Computed values

Compound	Symmetry	Case	Functional	Calculated largest energy gap near the Fermi level [eV]	Calculated occupied-unoccupied gap [eV]
orthorhombic HfZr3O8	Amm2, orthorhombic	V_O[0] (site 4 of 6), supercell of 24 atoms	WC	2.840	0.892